Computed values

Crystal & Symmetry & Theory & Shear modulus G [GPa] & Young's modulus E [GPa] \\
\hline
Hf3ZrO8 & P2 & r2SCAN & 78 & 205 \\